DFT results

With PBE+D3(BJ), we obtain for a 2D sheet of O1-CoO$_{2}$ (space group P$\bar{3}$m1) (2 layers) a density of states within about 0.2 eV of the Fermi level of 0.750 states/eV per atom, a spin polarisation near the Fermi level of -78.83 % and a largest spin moment on one atom of 0.743 μB.